Relaxed structures from a DFT study of these cases:
- C on N's site with added H near the interface of Al2O3 on GaN(0001)
- C on N's site near the interface of Al2O3 on GaN(0001)

They can include metastable forms and reference structures, such as a clean host or a free molecule. Learned potentials proposed many of the starting structures, and made any amorphous part.

A periodic cell (Al52CGa75H5N74O79, charge +1, net moment 1 μB), relaxed in r2SCAN:
286
Lattice="11.4785 0 0 -0.4415 11.47 0 -0.3313 -0.3754 23.6772" pbc="T T T"
N 7.883 5.482 0.028
N 0.807 10.077 0.039
N 8.753 2.446 0.105
N 2.534 3.988 0.055
N 10.963 4.773 0.11
N 6.98 8.55 0.144
N 6.555 0.159 0.228
N 0.346 1.673 0.188
N 4.771 6.247 0.157
N 1.702 7.051 0.24
N 3.919 9.36 0.182
N 10.059 7.822 0.295
N 9.168 10.879 0.285
Ga 5.173 1.467 0.658
Ga 2.167 2.184 0.685
Ga 7.369 3.725 0.659
Ga 4.322 4.438 0.705
Ga 6.588 6.741 0.736
Ga 2.556 10.617 0.737
Ga 8.313 0.723 0.844
Ga 10.487 2.999 0.757
Ga 1.237 5.226 0.771
Ga 9.594 5.99 0.794
Ga 3.504 7.565 0.787
Ga 0.36 8.343 0.821
Ga 5.683 9.818 0.818
Ga 10.978 11.324 0.794
Ga 8.699 9.076 0.881
N 5.198 1.42 2.655
N 2.118 2.189 2.664
N 10.514 2.962 2.715
N 7.41 3.717 2.668
N 4.319 4.444 2.668
N 1.243 5.244 2.71
N 6.581 6.778 2.696
N 3.488 7.543 2.73
N 2.55 10.608 2.714
N 10.965 11.361 2.744
N 8.299 0.682 2.776
N 9.635 6.003 2.752
N 0.373 8.317 2.765
N 8.739 9.081 2.81
N 5.66 9.843 2.762
Ga 4.822 6.22 3.214
Ga 3.442 0.932 3.324
Ga 5.658 3.188 3.311
Ga 2.557 3.966 3.334
Ga 7.866 5.483 3.349
Ga 6.521 0.173 3.361
Ga 0.361 1.688 3.35
Ga 8.74 2.475 3.362
Ga 10.964 4.737 3.377
Ga 1.721 7.013 3.37
Ga 10.075 7.79 3.384
Ga 6.969 8.558 3.391
Ga 3.882 9.342 3.357
Ga 0.805 10.097 3.403
Ga 9.188 10.876 3.395
N 4.894 6.102 5.187
N 6.532 0.176 5.316
N 3.423 0.984 5.294
N 0.344 1.688 5.316
N 8.742 2.462 5.323
N 5.667 3.177 5.28
N 2.536 3.993 5.308
N 10.929 4.726 5.34
N 7.848 5.508 5.308
H 3.989 6.557 5.292
C 1.663 7.057 5.337
N 10.031 7.803 5.341
N 6.949 8.584 5.342
N 3.877 9.461 5.328
N 9.181 10.875 5.349
N 0.777 10.109 5.359
Ga 4.327 4.389 5.929
Ga 11.372 -0.077 6.007
Ga 8.291 0.684 5.968
Ga 5.201 1.427 5.954
Ga 2.082 2.217 5.979
Ga 10.498 2.952 5.985
Ga 7.413 3.728 5.951
Ga 1.187 5.253 6.008
Ga 9.606 6.01 5.971
Ga 6.56 6.799 5.955
Ga 0.269 8.333 6.04
Ga 8.725 9.096 5.984
Ga 5.653 9.887 5.981
Ga 2.515 10.728 5.984
Ga 3.115 7.973 6.163
N 8.29 0.674 7.92
N 5.17 1.455 7.899
N 2.087 2.212 7.937
N 10.512 2.956 7.945
N 7.408 3.742 7.901
N 4.305 4.518 7.859
N 9.596 6.025 7.922
N 6.526 6.821 7.888
N 8.75 9.095 7.93
N 5.629 9.895 7.923
N 2.523 10.646 7.934
N -0.083 -0.087 7.958
N 1.203 5.265 7.982
N 3.409 7.626 7.984
N 0.318 8.332 7.984
Ga 5.633 3.239 8.515
Ga 4.761 6.306 8.487
Ga 6.968 8.623 8.535
Ga 6.514 0.219 8.576
Ga 3.417 0.953 8.602
Ga 0.34 1.678 8.646
Ga 8.732 2.456 8.553
Ga 2.566 3.986 8.557
Ga 10.886 4.75 8.6
Ga 7.832 5.529 8.566
Ga 1.635 7.059 8.631
Ga 10.039 7.79 8.617
Ga 3.875 9.427 8.614
Ga 0.778 10.102 8.646
Ga 9.186 10.884 8.596
N 5.625 3.264 10.434
N 4.77 6.332 10.406
N 6.482 0.262 10.518
N 3.393 0.937 10.549
N 8.735 2.46 10.486
N 2.596 3.986 10.51
N 7.804 5.541 10.524
N 6.98 8.674 10.46
N 3.85 9.398 10.526
N 9.211 10.892 10.538
N 0.34 1.643 10.634
N 10.866 4.75 10.568
N 1.686 7.038 10.59
N 10.057 7.758 10.561
N 0.797 10.03 10.599
Ga 1.215 5.219 11.025
Ga 7.387 3.727 11.06
Ga 4.372 4.568 11.079
Ga 6.501 6.875 11.085
Ga 3.484 7.597 11.107
Ga 8.764 9.118 11.116
Ga 5.639 9.937 11.095
Ga 8.277 0.68 11.194
Ga 5.139 1.534 11.186
Ga 2.116 2.223 11.217
Ga 10.468 2.934 11.16
Ga 2.527 10.63 11.239
Ga 9.524 6.024 11.296
Ga 0.325 8.249 11.284
Ga -0.519 11.281 11.322
H 8.313 0.618 12.725
O 1.103 5.035 12.849
O 6.586 7.393 12.843
O 7.315 3.373 12.879
O 4.779 4.793 12.913
O 3.886 7.512 12.899
O 9.072 8.97 12.938
O 5.343 10.007 12.901
O 4.776 1.959 12.953
O 1.833 2.461 13.049
O 10.393 3.008 13.089
O 9.031 6.133 13.144
O -0.25 10.716 13.108
O 2.556 10.843 13.109
O 0.222 7.859 13.178
Al 8.143 7.676 13.682
Al 5.604 3.323 13.754
Al 0.508 3.597 13.806
Al 5.3 8.387 13.826
Al 8.723 2.907 13.897
Al 4.031 6.069 13.93
Al 0.839 6.385 13.955
Al 4.164 10.898 13.96
Al 10.569 9.208 14.093
Al 1.133 11.147 14.326
Al 2.853 2.408 14.525
O 8.654 1.333 14.756
O -0.287 5.233 14.835
O 2.431 6.203 14.768
Al 9.343 5.738 14.927
O 6.967 8.625 14.866
O 5.536 0.482 15.016
O 4.121 3.619 14.995
O 4.25 9.423 14.985
O 5.087 6.861 15.071
O 9.649 7.628 15.11
O 0.42 0.791 15.188
O 3.049 0.751 15.223
O 6.653 2.984 15.229
O 8.977 4.02 15.192
O 0.713 9.628 15.24
O 9.443 10.252 15.233
Al 10.146 0.51 15.381
O 1.369 3.15 15.362
Al 7.026 1.179 15.599
O 7.533 5.948 15.656
Al 7.96 9.646 15.957
Al 6.505 7.321 16.139
Al 7.462 4.227 16.295
Al 4.502 0.849 16.507
Al 2.427 6.502 16.515
Al 0.631 1.987 16.643
Al -0.149 5.079 16.641
O 7.252 11.1 16.567
Al 4.343 3.973 16.728
Al 4.076 9.165 16.676
O 10.327 1.462 16.846
O 0.745 6.526 16.888
O 2.596 8.222 16.857
Al 0.979 9.092 16.896
O 9.735 5.829 16.966
Al 9.622 7.615 17.031
O 7.972 8.275 17.094
O 6.149 1.452 17.214
O 3.813 2.377 17.277
O 5.922 4.535 17.369
O 3.226 5.22 17.422
O 5.332 8.058 17.359
O 10.769 8.907 17.441
O 0.019 3.572 17.514
O 3.983 10.761 17.467
O 8.502 3.824 17.779
Al 9.544 2.457 18.039
Al 7.14 0.374 18.087
O 1.515 1.403 18.128
O 1.561 9.855 18.478
Al 9.065 5.364 18.701
O 8.491 1.185 18.771
Al 3.298 2.318 18.965
O 9.702 7.224 19.01
Al 5.078 7.677 19.072
Al 10.277 9.308 19.121
Al 1.537 -0.021 19.208
Al 5.897 4.636 19.198
O 5.909 10.794 19.257
O -0.623 11.024 19.311
Al 0.314 3.466 19.383
O 2.143 3.676 19.367
Al 2.929 5.324 19.375
O 4.652 6.011 19.432
O 3.753 8.813 19.435
O 8.689 10.124 19.363
Al 4.096 10.655 19.364
O 10.561 2.2 19.501
O 10.708 4.959 19.461
O 1.674 6.643 19.456
O 3.397 0.602 19.602
Al 9.868 0.501 19.682
O 4.816 3.264 19.665
O 7.538 5.212 19.705
Al 1.948 8.447 19.651
Al -0.191 6.668 19.821
O 6.508 8.093 19.94
Al 7.119 9.689 19.866
O 0.119 8.505 20.085
O 1.586 -0.285 21.143
O 6.743 2.067 21.332
O 0.537 3.609 21.307
O 3.046 5.138 21.302
O 3.988 10.622 21.328
O 9.339 0.624 21.418
O 3.418 2.277 21.55
Al 5.252 2.923 21.536
O 5.816 4.757 21.527
O 2.047 8.644 21.474
O 8.967 3.847 21.571
Al 7.613 5.123 21.637
O 10.796 6.315 21.564
O 7.248 9.758 21.638
Al 3.172 0.452 21.672
O 8.031 6.914 21.729
O 4.842 7.637 21.745
O 10.034 9.256 21.749
Al 2.241 3.633 21.838
Al 0.483 9.585 21.762
Al 8.357 2.123 21.889
Al 10.612 4.511 21.899
Al 6.643 8.067 21.879
Al 4.491 5.888 21.964
Al 3.675 9 22
Al 9.638 7.519 22.143
Al 8.774 10.472 22.141
H -0.011 1.274 22.843
H 6.262 -0.248 22.884
H 1.364 6.709 22.896
N 5.28 2.843 23.634
N 3.103 0.5 23.651

A periodic cell (Al52CGa75H5N74O79, charge +1, net moment 1 μB), relaxed in r2SCAN:
286
Lattice="11.4785 0 0 -0.4415 11.47 0 -0.3313 -0.3754 23.6772" pbc="T T T"
N 7.868 5.498 0.036
N 0.787 10.095 0.034
N 8.739 2.461 0.104
N 2.536 3.996 0.059
N 10.951 4.793 0.105
N 6.957 8.558 0.144
N 6.536 0.172 0.226
N 0.332 1.699 0.174
N 4.76 6.255 0.15
N 3.901 9.365 0.179
N 1.683 7.064 0.271
N 10.04 7.843 0.292
N 9.147 10.896 0.276
Ga 5.159 1.483 0.662
Ga 2.159 2.187 0.676
Ga 7.356 3.74 0.663
Ga 4.317 4.462 0.732
Ga 2.542 10.624 0.73
Ga 8.293 0.74 0.841
Ga 10.47 3.019 0.755
Ga 1.228 5.222 0.757
Ga 9.581 6.009 0.79
Ga 6.565 6.751 0.752
Ga 3.503 7.567 0.778
Ga 0.339 8.365 0.798
Ga 5.663 9.831 0.817
Ga 10.954 11.355 0.777
Ga 8.671 9.097 0.872
N 11.355 -0.032 2.723
N 5.182 1.442 2.659
N 2.11 2.159 2.655
N 10.492 3 2.712
N 7.397 3.735 2.671
N 4.314 4.483 2.708
N 1.247 5.174 2.694
N 6.572 6.792 2.719
N 3.518 7.542 2.711
N 0.171 8.518 2.735
N 2.528 10.609 2.705
N 8.273 0.706 2.771
N 9.627 6.03 2.75
N 8.673 9.126 2.799
N 5.624 9.862 2.757
Ga 3.443 0.92 3.338
Ga 5.65 3.208 3.329
Ga 4.85 6.247 3.349
Ga 6.501 0.189 3.364
Ga 0.334 1.735 3.355
Ga 8.723 2.492 3.366
Ga 2.577 3.885 3.354
Ga 10.945 4.76 3.395
Ga 7.859 5.491 3.357
Ga 9.945 7.824 3.402
H 0.763 8.018 3.397
Ga 6.927 8.586 3.403
Ga 3.857 9.351 3.378
Ga 0.765 10.253 3.412
Ga 9.158 10.908 3.395
Ga 2.042 6.674 3.492
N 6.518 0.192 5.315
N 3.423 0.935 5.3
N 0.339 1.7 5.316
N 8.731 2.47 5.324
N 5.64 3.229 5.292
N 2.537 3.96 5.315
N 10.92 4.729 5.344
N 7.849 5.519 5.311
N 4.768 6.292 5.306
C 1.669 7.024 5.334
N 10.048 7.816 5.342
N 6.963 8.594 5.348
N 3.885 9.379 5.325
N 0.773 10.135 5.345
N 9.179 10.888 5.345
Ga 4.305 4.501 5.93
Ga 11.374 -0.066 6.01
Ga 8.28 0.691 5.969
Ga 5.182 1.453 5.952
Ga 2.097 2.189 5.986
Ga 10.492 2.957 5.991
Ga 7.401 3.74 5.957
Ga 1.197 5.244 6.018
Ga 9.611 6.024 5.978
Ga 6.538 6.803 5.962
Ga 3.446 7.606 5.981
Ga 0.343 8.34 6.003
Ga 8.734 9.11 5.991
Ga 5.641 9.889 5.97
Ga 2.544 10.634 5.984
N 8.29 0.669 7.918
N 5.172 1.451 7.896
N 2.093 2.195 7.941
N 10.512 2.948 7.948
N 7.412 3.74 7.904
N 4.308 4.512 7.87
N 9.606 6.021 7.922
N 6.541 6.815 7.898
N 3.437 7.582 7.923
N 8.762 9.093 7.93
N 5.632 9.886 7.912
N 2.531 10.629 7.928
N -0.079 -0.093 7.957
N 1.207 5.243 7.988
N 0.339 8.322 7.95
Ga 5.632 3.234 8.511
Ga 4.771 6.293 8.502
Ga 6.974 8.617 8.529
Ga 6.51 0.207 8.566
Ga 3.423 0.931 8.595
Ga 0.346 1.671 8.647
Ga 8.733 2.451 8.554
Ga 2.571 3.971 8.559
Ga 10.897 4.742 8.601
Ga 7.842 5.525 8.569
Ga 1.675 7.05 8.579
Ga 10.062 7.786 8.601
Ga 3.865 9.37 8.56
Ga 0.79 10.088 8.631
Ga 9.191 10.882 8.594
N 5.63 3.256 10.432
N 4.781 6.32 10.417
N 6.486 0.253 10.508
N 3.398 0.927 10.544
N 8.737 2.451 10.487
N 2.601 3.974 10.514
N 7.813 5.534 10.525
N 10.067 7.753 10.547
N 6.987 8.667 10.454
N 3.852 9.38 10.492
N 9.216 10.888 10.534
N 0.344 1.637 10.635
N 10.87 4.743 10.568
N 1.696 7.031 10.56
N 0.801 10.022 10.587
Ga 1.222 5.217 11.011
Ga 7.389 3.721 11.059
Ga 4.376 4.557 11.081
Ga 6.509 6.87 11.083
Ga 3.487 7.589 11.095
Ga 8.771 9.112 11.106
Ga 5.633 9.927 11.073
Ga 8.276 0.671 11.19
Ga 5.144 1.525 11.177
Ga 2.123 2.214 11.219
Ga 10.471 2.928 11.158
Ga 2.537 10.616 11.222
Ga 9.532 6.021 11.29
Ga 0.338 8.239 11.264
Ga -0.513 11.275 11.313
H 8.31 0.602 12.722
O 1.103 5.036 12.84
O 6.586 7.391 12.841
O 4.788 1.946 12.946
O 7.317 3.371 12.878
O 4.779 4.786 12.916
O 3.883 7.51 12.892
O 9.076 8.968 12.929
O 5.338 10.003 12.883
O 1.831 2.459 13.051
O 10.393 3.007 13.088
O 9.032 6.135 13.139
O -0.249 10.717 13.102
O 2.557 10.841 13.098
O 0.226 7.859 13.165
Al 8.143 7.678 13.675
Al 5.603 3.315 13.75
Al 0.506 3.6 13.799
Al 5.297 8.388 13.814
Al 8.725 2.908 13.895
Al 4.03 6.069 13.923
Al 0.841 6.386 13.943
Al 4.167 10.901 13.944
Al 10.571 9.209 14.081
Al 1.134 11.147 14.317
Al 2.84 2.409 14.533
O 8.652 1.334 14.752
O -0.288 5.238 14.828
O 2.43 6.201 14.763
Al 9.341 5.739 14.918
O 6.965 8.628 14.86
O 5.533 0.478 15.013
O 4.116 3.61 14.994
O 4.25 9.426 14.974
O 5.083 6.862 15.067
O 9.647 7.628 15.105
O 0.418 0.79 15.185
O 3.042 0.751 15.222
O 6.651 2.985 15.229
O 8.977 4.022 15.191
O 0.711 9.628 15.234
O 9.442 10.252 15.225
Al 10.144 0.509 15.375
O 1.357 3.156 15.365
Al 7.022 1.18 15.594
O 7.532 5.95 15.655
Al 7.958 9.649 15.95
Al 6.501 7.324 16.132
Al 7.459 4.229 16.291
Al 4.497 0.848 16.5
Al 2.425 6.503 16.509
Al 0.623 1.988 16.641
Al -0.152 5.078 16.632
O 7.251 11.102 16.564
Al 4.34 3.972 16.724
Al 4.072 9.167 16.663
O 10.322 1.461 16.843
O 0.745 6.52 16.889
O 2.592 8.224 16.852
Al 0.975 9.096 16.89
O 9.735 5.831 16.968
Al 9.618 7.616 17.022
O 7.969 8.279 17.09
O 6.142 1.451 17.209
O 3.807 2.377 17.274
O 5.916 4.537 17.365
O 3.222 5.221 17.42
O 5.327 8.062 17.354
O 10.765 8.907 17.436
O 0.002 3.575 17.518
O 3.975 10.761 17.461
O 8.496 3.829 17.778
Al 9.543 2.464 18.034
Al 7.136 0.376 18.082
O 1.508 1.409 18.127
O 1.553 9.86 18.474
Al 9.058 5.368 18.7
O 8.484 1.192 18.766
Al 3.288 2.321 18.96
O 9.694 7.227 19.011
Al 5.067 7.681 19.065
Al 10.266 9.312 19.114
Al 1.528 -0.016 19.204
Al 5.888 4.64 19.192
O 5.901 10.799 19.252
O -0.634 11.029 19.306
Al 0.306 3.471 19.385
O 2.133 3.681 19.365
Al 2.92 5.328 19.37
O 4.644 6.015 19.431
O 3.742 8.816 19.434
O 8.678 10.129 19.363
Al 4.087 10.658 19.356
O 10.555 2.204 19.503
O 10.695 4.961 19.479
O 1.664 6.648 19.458
O 3.39 0.606 19.6
Al 1.937 8.452 19.648
Al 9.858 0.507 19.678
O 4.805 3.272 19.663
O 7.528 5.217 19.704
Al -0.2 6.675 19.822
O 6.495 8.096 19.938
Al 7.107 9.691 19.861
O 0.108 8.515 20.082
O 1.575 -0.275 21.137
O 6.727 2.072 21.34
O 0.531 3.615 21.313
O 3.036 5.144 21.301
O 3.978 10.626 21.324
O 9.324 0.635 21.413
O 3.411 2.283 21.55
Al 5.239 2.933 21.536
O 5.807 4.763 21.528
O 2.031 8.651 21.474
O 8.953 3.858 21.575
Al 7.599 5.133 21.637
O 10.788 6.332 21.569
O 7.232 9.763 21.634
Al 3.165 0.458 21.664
O 8.016 6.922 21.728
O 4.826 7.642 21.743
O 10.02 9.268 21.745
Al 2.237 3.638 21.84
Al 0.467 9.598 21.752
Al 8.343 2.133 21.888
Al 10.601 4.524 21.887
Al 6.626 8.073 21.878
Al 4.482 5.892 21.959
Al 3.662 9.005 21.995
Al 9.621 7.533 22.137
Al 8.755 10.483 22.132
H -0.024 1.311 22.829
H 6.24 -0.233 22.882
H 1.335 6.728 22.926
N 3.093 0.506 23.645
N 5.265 2.861 23.647

A periodic cell (Al52CGa75H5N74O79, charge +1, net moment 1 μB), relaxed in r2SCAN:
286
Lattice="11.4785 0 0 -0.4415 11.47 0 -0.3313 -0.3754 23.6772" pbc="T T T"
N 7.845 5.487 0.025
N 0.79 10.077 0.046
N 8.732 2.453 0.104
N 2.52 3.997 0.071
N 10.946 4.772 0.101
N 6.951 8.549 0.141
N 6.535 0.17 0.227
N 0.332 1.676 0.189
N 4.745 6.257 0.159
N 3.9 9.365 0.184
N 1.68 7.055 0.25
N 10.036 7.824 0.304
N 9.151 10.89 0.278
Ga 5.153 1.479 0.664
Ga 2.152 2.189 0.694
Ga 7.343 3.727 0.66
Ga 4.303 4.462 0.74
Ga 2.541 10.622 0.741
Ga 8.294 0.73 0.842
Ga 10.468 2.998 0.754
Ga 1.214 5.228 0.776
Ga 9.562 5.975 0.766
Ga 6.549 6.745 0.757
Ga 3.485 7.57 0.794
Ga 0.342 8.347 0.824
Ga 5.663 9.827 0.816
Ga 10.962 11.329 0.795
Ga 8.665 9.092 0.857
N 5.179 1.435 2.659
N 2.104 2.197 2.67
N 10.495 2.958 2.712
N 7.382 3.712 2.665
N 4.295 4.488 2.709
N 1.213 5.25 2.722
N 9.589 5.975 2.715
N 6.528 6.784 2.722
N 3.444 7.567 2.733
N 2.53 10.616 2.715
N 10.954 11.361 2.746
N 8.286 0.685 2.773
N 0.332 8.314 2.79
N 8.699 9.102 2.78
N 5.645 9.856 2.756
Ga 3.427 0.939 3.33
Ga 5.626 3.209 3.323
Ga 7.818 5.477 3.341
Ga 4.762 6.269 3.338
Ga 9.994 7.774 3.263
Ga 6.505 0.186 3.361
Ga 0.348 1.692 3.354
Ga 8.718 2.478 3.362
Ga 2.537 3.971 3.353
Ga 10.93 4.734 3.37
Ga 1.696 7.016 3.358
Ga 6.943 8.566 3.394
Ga 3.871 9.361 3.361
Ga 0.791 10.101 3.406
Ga 9.176 10.882 3.39
N 9.878 7.695 5.231
N 6.525 0.191 5.314
N 3.432 0.975 5.295
N 0.342 1.696 5.318
N 8.726 2.458 5.323
N 5.62 3.228 5.287
N 2.516 3.994 5.318
N 10.9 4.717 5.331
N 7.798 5.477 5.297
N 4.769 6.293 5.298
H 10.892 7.613 5.316
N 6.98 8.586 5.343
N 3.899 9.396 5.322
N 9.199 10.875 5.346
C 1.645 7.066 5.363
N 0.813 10.176 5.364
Ga 4.295 4.508 5.923
Ga 6.534 6.794 5.948
Ga 3.493 7.599 5.931
Ga 11.384 -0.058 6.02
Ga 8.289 0.678 5.965
Ga 5.194 1.46 5.95
Ga 2.093 2.214 5.98
Ga 10.489 2.942 5.983
Ga 7.377 3.71 5.952
Ga 1.166 5.248 5.992
Ga 9.532 5.919 5.978
Ga 8.74 9.111 5.984
Ga 5.661 9.885 5.962
Ga 2.607 10.699 5.982
Ga 0.763 8.518 6.246
N 8.298 0.667 7.917
N 5.178 1.455 7.896
N 2.094 2.206 7.94
N 10.513 2.955 7.944
N 7.412 3.739 7.902
N 4.309 4.518 7.867
N 9.604 6.024 7.913
N 6.545 6.817 7.89
N 3.429 7.585 7.901
N 8.778 9.092 7.921
N 5.64 9.885 7.908
N 2.537 10.64 7.933
N -0.072 -0.083 7.97
N 1.204 5.264 7.975
N 0.37 8.358 8.061
Ga 5.632 3.24 8.51
Ga 4.775 6.3 8.492
Ga 6.982 8.618 8.522
Ga 6.515 0.209 8.564
Ga 3.43 0.949 8.6
Ga 8.733 2.451 8.552
Ga 2.572 3.982 8.551
Ga 10.894 4.747 8.598
Ga 7.835 5.526 8.571
Ga 1.699 7.038 8.631
Ga 10.058 7.788 8.602
Ga 3.873 9.377 8.555
Ga 9.197 10.886 8.598
Ga 0.346 1.687 8.65
Ga 0.801 10.149 8.704
N 5.631 3.263 10.431
N 4.784 6.329 10.411
N 6.996 8.671 10.449
N 6.489 0.256 10.506
N 3.401 0.934 10.548
N 8.739 2.456 10.486
N 2.601 3.982 10.509
N 7.816 5.538 10.525
N 10.074 7.756 10.548
N 3.856 9.383 10.49
N 9.222 10.891 10.539
N 0.346 1.646 10.64
N 10.873 4.749 10.564
N 1.706 7.031 10.591
N 0.809 10.041 10.633
Ga 1.223 5.215 11.024
Ga 7.391 3.723 11.06
Ga 4.378 4.564 11.077
Ga 6.515 6.875 11.08
Ga 3.5 7.595 11.106
Ga 8.777 9.115 11.109
Ga 5.641 9.928 11.07
Ga 8.279 0.674 11.19
Ga 5.152 1.53 11.178
Ga 2.126 2.221 11.222
Ga 10.47 2.934 11.16
Ga 2.552 10.626 11.241
Ga -0.074 -0.18 11.339
Ga 9.534 6.025 11.293
Ga 0.341 8.245 11.278
H 8.31 0.612 12.722
O 1.097 5.036 12.848
O 6.595 7.394 12.839
O 4.795 1.947 12.944
O 7.316 3.376 12.879
O 4.776 4.788 12.913
O 3.892 7.514 12.899
O 9.082 8.97 12.932
O 5.344 10 12.881
O 1.833 2.464 13.055
O 10.389 3.009 13.089
O 9.037 6.135 13.141
O -0.252 10.728 13.122
O 2.565 10.843 13.113
O 0.227 7.863 13.174
Al 8.15 7.68 13.679
Al 5.602 3.317 13.75
Al 0.501 3.601 13.806
Al 5.307 8.385 13.819
Al 8.72 2.907 13.898
Al 4.032 6.069 13.927
Al 4.178 10.894 13.947
Al 0.838 6.387 13.953
Al 10.572 9.214 14.093
Al 1.137 11.153 14.335
Al 2.834 2.415 14.543
O 8.648 1.333 14.756
O -0.291 5.236 14.834
O 2.431 6.204 14.763
Al 9.34 5.737 14.925
O 6.969 8.626 14.861
O 5.528 0.482 15.016
O 4.115 3.614 14.995
O 4.262 9.424 14.979
O 5.089 6.859 15.068
O 9.646 7.629 15.109
O 0.416 0.794 15.197
O 3.033 0.758 15.233
O 6.649 2.985 15.229
O 8.974 4.021 15.194
O 0.71 9.63 15.243
O 9.439 10.253 15.234
Al 10.141 0.511 15.382
O 1.353 3.159 15.369
Al 7.018 1.18 15.598
O 7.532 5.949 15.659
Al 7.956 9.648 15.956
Al 6.503 7.323 16.138
Al 7.455 4.229 16.295
Al 4.492 0.85 16.505
Al 2.426 6.506 16.509
Al 0.618 1.991 16.649
Al -0.15 5.083 16.638
O 7.243 11.101 16.567
Al 4.336 3.974 16.728
Al 4.075 9.168 16.669
O 10.316 1.466 16.848
O 0.742 6.534 16.879
O 2.595 8.226 16.852
Al 0.973 9.088 16.896
O 9.734 5.83 16.971
Al 9.616 7.614 17.029
O 7.966 8.277 17.094
O 6.138 1.452 17.212
O 3.802 2.378 17.277
O 5.912 4.535 17.369
O 3.216 5.221 17.418
O 5.327 8.061 17.357
O 10.761 8.907 17.441
O 0.006 3.579 17.52
O 3.973 10.763 17.465
O 8.491 3.829 17.781
Al 9.531 2.461 18.04
Al 7.128 0.374 18.086
O 1.503 1.408 18.134
O 1.549 9.856 18.479
Al 9.053 5.366 18.704
O 8.477 1.188 18.77
Al 3.28 2.32 18.963
O 9.691 7.224 19.013
Al 5.064 7.679 19.069
Al 10.265 9.311 19.119
Al 1.525 -0.02 19.21
Al 5.88 4.639 19.198
O 5.896 10.795 19.258
O -0.637 11.028 19.31
Al 0.303 3.468 19.386
O 2.128 3.682 19.36
Al 2.915 5.325 19.374
O 4.636 6.014 19.429
O 3.739 8.815 19.435
O 8.677 10.125 19.367
Al 4.083 10.656 19.364
O 10.548 2.203 19.503
O 10.69 4.958 19.48
O 1.658 6.646 19.456
O 3.383 0.604 19.604
Al 9.854 0.505 19.681
O 4.797 3.268 19.666
O 7.522 5.215 19.706
Al 1.935 8.449 19.654
Al -0.205 6.672 19.827
O 6.493 8.093 19.94
Al 7.105 9.688 19.866
O 0.105 8.51 20.088
O 1.57 -0.284 21.146
O 6.718 2.074 21.343
O 0.528 3.607 21.31
O 3.028 5.14 21.304
O 3.972 10.624 21.329
O 9.319 0.631 21.415
Al 5.227 2.932 21.54
O 5.793 4.764 21.525
O 2.031 8.644 21.477
O 3.398 2.281 21.555
O 8.946 3.853 21.573
Al 7.589 5.127 21.638
O 10.785 6.323 21.571
O 7.233 9.758 21.639
Al 3.156 0.455 21.674
O 8.017 6.917 21.732
O 4.822 7.639 21.743
O 10.02 9.259 21.754
Al 0.468 9.585 21.763
Al 8.336 2.129 21.89
Al 2.227 3.637 21.854
Al 10.597 4.513 21.886
Al 6.624 8.066 21.878
Al 4.469 5.892 21.969
Al 3.659 9.003 22.002
Al 9.623 7.524 22.147
Al 8.758 10.479 22.134
H -0.02 1.276 22.845
H 6.239 -0.233 22.882
H 1.339 6.712 22.907
N 5.25 2.858 23.646
N 3.085 0.505 23.654
